Calculated properties

- Ge (Fd-3m) with Bi on 1.56% of the Ge sites (6.8×10²⁰ cm⁻³), periodic array of neutral dopants, at the undoped r2SCAN lattice, no spin-orbit coupling, conduction band edge taken at L: LAK on r²SCAN geometries (remark: the same calculation in HSE06 missed its lab check; the sampled k-points may miss some valleys) absorption-edge upshift ΔE (undoped host + jellium, same electron concentration n) 0.363 eV, optical effective mass of the undoped host with the same number of electrons added in a jellium background 0.180 m₀, Drude plasma frequency of the pristine host with the same electron concentration and a uniform compensating background 2.29 eV